sodium triniobate (NaNb₃O₈) [Pmmn, orthorhombic] was studied in DFT (r2SCAN), where its conduction-band effective mass along a equals 0.60 m0 and its electron effective mass along b equals 0.96 m0.
Within DFT (r2SCAN), Pu₂CuCaO₈ [Cmmm, orthorhombic] is found to have a conduction-band effective mass along a of 1.5 m0, an electron effective mass along b of 2.2 m0 and an electron effective mass along c of 2.9 m0.
Within DFT (r2SCAN), Pd₂Sr₃O₆ [C2/c, monoclinic] is found to have an electron effective mass at 11° from c* of 3.8 m0 and an electron mass 11° off the a-axis of 11 m0.
Within DFT (r2SCAN), RhCoTi₂As₂ [Pm, monoclinic] is found to have a conduction-band effective mass along a of 2.0 m0 and an electron effective mass along b of 2.6 m0.
Cu₂Bi₅Rb₃S₁₀ [Pnnm, orthorhombic] was studied in r²SCAN+rVV10, where its electron effective mass along c equals 0.17 m0 and its conduction-band effective mass along a equals 22 m0.
Within r²SCAN+U, perovskite VTmO₃ is found to have a conduction-band effective mass along a of 4.5 m0, an electron effective mass along b of 6.0 m0 and an electron effective mass along c of 7.3 m0.
Within DFT (r2SCAN), NaSn2(PO4)3 [R-3] is found to have an ab-plane effective electron mass of 0.53 m0 and an electron effective mass along c of 0.50 m0.
PaAu₂K₂Te₄ [C2/m, monoclinic] was studied in r²SCAN+rVV10, where its electron effective mass along b equals 3.4 m0, its electron mass 3° off the c-axis equals 24 m0 and its CB effective mass me* at 3° from the a* direction equals 46 m0.
NpCa₂Cs₃S₆ [C2/m, monoclinic] was studied in r²SCAN+rVV10, where its effective mass of electrons at an angle of 19° to [101̄] equals 2.4 m0, its electron effective mass along b equals 3.9 m0 and its effective mass of electrons at an angle of 10° to [101] equals 12 m0.
V₂Ac₃LiO₉ [C2, monoclinic] was studied in r²SCAN+U, where its electron effective mass along b equals 0.94 m0 and its electron effective mass at 23° from c* equals 8.7 m0.
Within DFT (r2SCAN), GaCu₃BaS₄ [P3₂21, trigonal] is found to have an ab-plane effective electron mass of 0.20 m0 and an electron effective mass along c of 0.21 m0.
Within r²SCAN+rVV10, C₁₄H₁₂Cl₂N₂O [P1̄, triclinic] is found to have an effective mass of electrons at an angle of 20° to [11̄1] of 6.5 m0, an effective electron mass at 17° to the b* axis of 8.2 m0 and an effective mass of electrons at an angle of 10° to [101̄] of 10 m0.
Within r²SCAN+U+rVV10, CsMnMoCl6 [P312] is found to have an ab-plane effective electron mass of 10 m0 and an electron effective mass along c of 7.6 m0.
Ga₆CaSe₁₀ [C2, monoclinic] was studied in r²SCAN+rVV10, where its electron effective mass at 24° from c* equals 0.21 m0, its electron effective mass along b equals 0.22 m0 and its effective mass of electrons at an angle of 11° to [101] equals 0.23 m0.
SnMgAg₂Te₄ [I4̄, tetragonal] was studied in r²SCAN+rVV10, where its ab-plane effective electron mass equals 0.16 m0 and its electron effective mass along c equals 0.16 m0.
CrCuF₆ [R3̄, rhombohedral] was studied in r²SCAN+U, where its ab-plane effective electron mass equals 14 m0 and its electron effective mass along c equals 5.6 m0.